Computed values

crystal; space group; functional; remark; net magnetic moment [μB per atom]
DyNiGa₄; Cmcm; r2SCAN; 4f moments left out; 0.00
DyO(NO₃); Aem2; HSE06; 4f moments left out; 0.00